Simulation summary

Calculations on Li2NbTaO6 in R-3 with DFT-PBE yield an elastic tensor component C13 of 97.91 GPa, an elastic tensor component C33 of 275.7 GPa, an elastic tensor component C44 of 111.0 GPa, a polycrystalline Poisson's ratio ν (Hill average) of 0.220, a longitudinal wave velocity of the polycrystalline aggregate of 6.842 km s⁻¹ and a speed of sound (shear waves, polycrystal) of 4.098 km s⁻¹.
Calculations on tetragonal lead titanate in P4mm (+2.4% isotropic strain within the (001) plane) with DFT-HSE06 yield a calculated Eg^dir of 3.075 eV.
Calculations on NbS2 in I41/amd with DFT-PBEsol yield a near-Fermi-level density of states (DOS, window half-width ≈ 0.2 eV) of 0.367 states/eV per atom.
Calculations on Sc in Fm-3m with DFT-PBEsol yield a K0 of 54 GPa. When Sc (P63/mmc) is measured, the bulk modulus is 56.9 GPa.
Calculations on Ta2N in P-31m with DFT-PBEsol yield a near-Fermi-level density of states (DOS, window half-width ≈ 0.2 eV) of 0.347 states/eV per atom.
With DFT-r2SCAN, we obtain for Cd2ZnTe3 in Imm2 (-3% isotropic strain within the (010) plane) a lowest q = 0 optical phonon frequency ν_opt (minus sign if imaginary) of 37.02 cm⁻¹.
Calculations on an atomically thin sheet of BiIn3Se3Te3 with WC (remark: doubtful: it includes the strain energy of another functional's geometry) yield a heat of formation of -0.30 eV atom⁻¹.
Calculations on MgCdZn2O4 in R3m (+1.5% isotropic strain within the (11-20) plane) with DFT-PBEsol yield an energy difference ΔE with respect to the unstrained lattice of 3.137 meV per atom and a mean in-plane normal stress in the tension-positive convention of 3.038 GPa.